SevenNet-l3i5 (machine-learned potential) run on Al4InN2P3 [R3m, No. 160] finished: volume = 17 Å³/atom
vdW-DF2 run on tantalum monophosphide [I4_1md, No. 109] finished: volume = 17 Å³/atom
DFT-HSE06 run on InCd2AgO4 [I-42m, No. 121] finished: volume = 17 Å³/atom
rVV10 run on CuRh [Pm-3m, No. 221] finished: volume = 14 Å³/atom